DFT results

LaCo2AsN (space group Cmcm, orthorhombic) by r²SCAN + SOC -> orbital moment of N for c-axis magnetisation 0.002 Bohr magnetons, N orbital magnetic moment (spin quantization axis along a) 0.002 Bohr magnetons